Q: What does r2SCAN+rVV10 give for hexagonal FrSnAs [P63mc]?
A: The me* is 0.21 m_0.

Q: What does r2SCAN+rVV10 give for orthorhombic Sn4OS3 [Pmn21]?
A: The me* is 0.55 m_0.

Task: estimate the r2SCAN+rVV10 result for K2Na3InCl6 [C2/m].
Answer: me* 1.00 m_0

Q: What does r2SCAN+U give for triclinic LiCr(PO4)(OH) [P-1]?
A: The me* is 3.30 m_0.

Task: estimate the r2SCAN+rVV10 result for Mn2SnSe4 [Pnma].
Answer: me* 1.00 m_0

Task: estimate the r²SCAN result for ZnAl2Se4 [Fd-3m].
Answer: me* 0.41 m_0

Task: estimate the r²SCAN result for monoclinic SrYCuS3 [P21/m].
Answer: me* 0.56 m_0

Q: What does r2SCAN+U give for tetragonal MgFeAlO4 [P4122]?
A: The me* is 11.00 m_0.

Task: estimate the r²SCAN result for monoclinic NaGe(CO3)(PO4) [P21/m].
Answer: me* 0.71 m_0

Q: What does r2SCAN+rVV10 give for C4H3O2N2I [P21]?
A: The me* is 7.80 m_0.

Task: estimate the r2SCAN+rVV10 result for monoclinic Ba3OS2 [C2/c].
Answer: me* 1.50 m_0

Task: estimate the r2SCAN+U+rVV10 result for RbLiFe2Cl6 [P1].
Answer: me* 40.00 m_0

Task: estimate the r²SCAN result for triclinic AgCd2(BO3)2 [P-1].
Answer: me* 8.80 m_0

Q: What does r2SCAN+rVV10 give for monoclinic RuI3Br [P21/m]?
A: The me* is 1.10 m_0.

Q: What does r2SCAN+rVV10 give for monoclinic BaEuI2Br2 [P2/c]?
A: The me* is 1.00 m_0.

Task: estimate the r²SCAN result for triclinic K2ZnSb(SH)S3 [P-1].
Answer: me* 0.94 m_0

Task: estimate the r2SCAN+rVV10 result for monoclinic Rb3Sc2CrTe6 [C2/m].
Answer: me* 2.60 m_0

Task: estimate the r2SCAN+U result for Mg2MnO4 [P4122].
Answer: me* 5.10 m_0

Task: estimate the r²SCAN result for SrCaMo2O8 [I-4m2].
Answer: me* 1.30 m_0

Task: estimate the r2SCAN+rVV10 result for monoclinic RbKSiTe2S [C2/m].
Answer: me* 0.88 m_0

Q: What does r²SCAN give for LiYb(CN2)2 [Pbcn]?
A: The me* is 7.80 m_0.

Q: What does r2SCAN+rVV10 give for tetragonal Fr2AgCl7 [I4/mmm]?
A: The me* is 0.58 m_0.

Q: What does r2SCAN+U give for Nd4Ni3O8 [I4/mmm]?
A: The me* is 2.30 m_0.

Q: What does r²SCAN give for monoclinic Pb(N3)Cl [P21/m]?
A: The me* is 0.80 m_0.